Calculated properties

Within B3LYP-D4/C-PCM with no outer waters, [Sb(OH)4(H2O)2]⁺ in aqueous solution (distorted octahedral singlet complex) is found to have a shortest Sb–O(hydroxide) distance of 1.958 Å, a longest Sb–OH bond of 1.967 Å, a shortest Sb–O(water) distance of 2.203 Å and a longest Sb–OH2 bond length of 2.239 Å.